At the RPBE level, trigonal Si2CGe [P3m1] shows a calculated bandgap energy of 0.00 eV.

At the HSE06@PBE level, triclinic Al5Sb3PAs [P1] shows a calculated bandgap energy of 1.80 eV.